Simulation summary

[r²SCAN+rVV10//rev-vdW-DF2] reaction MoHCp(CO)3* → MoH(CO)3* + (Cp)* on Mo(110) precovered with 9.1 NH per nm², surface cell area 1.75 nm² (remark: the same calculation in rev-vdW-DF2 missed its lab check on clean surfaces' barriers; the layer has a lower arrangement that the search missed; the barrier may be far too high, as the path may not begin at the reactant's lowest pose; only an estimate, as no saddle converged): energy of the activated complex relative to the reactant in the gas phase = -1.53 eV
[r²SCAN+rVV10//rev-vdW-DF2] the reaction SiH2I2* → SiHI2* + H* on Si-terminated CoSi2(111) precovered with 3.4 acac per nm², 1.49 nm² cell, acac: acetylacetonate (remark: the same calculation in rev-vdW-DF2 missed its lab check on clean surfaces' barriers; the layer has a lower arrangement that the search missed; the surface itself rearranges; counts from the reactant's rearranged layer; the top may be too high, as its layer is in a higher form than the reactant's): energy of the activated complex relative to the reactant in the gas phase = 1.87 eV
[optB88-vdW//rev-vdW-DF2] the reaction SiH3CH3* → CH3* + SiH3* on Si-terminated NbSi2(10-12) precovered with 7.8 CH3 per nm², 1.53 nm² cell (remark: the same calculation in rev-vdW-DF2 missed its lab check on clean surfaces' barriers; the barrier may be far too high, as the path may not begin at the reactant's lowest pose; the surface itself rearranges; the layer rearranges into a higher form than its reference, and a lower one may exist; may include a further rebuilding of the surface; only an estimate, as no saddle converged): energy of the activated complex relative to the reactant in the gas phase = 1.44 eV
[r²SCAN+rVV10//rev-vdW-DF2] reaction Ru(hfac)2(CO)2* → Ru(hfac)2(CO)* + CO* on Ru(0001) precovered with 13.2 Al per nm², 1.59 nm² cell, hfac: hexafluoroacetylacetonate (remark: the same calculation in rev-vdW-DF2 missed its lab check on clean surfaces' barriers; the surface itself rearranges; the search may have missed a lower arrangement of the layer): energy of the activated complex relative to the reactant in the gas phase = -3.09 eV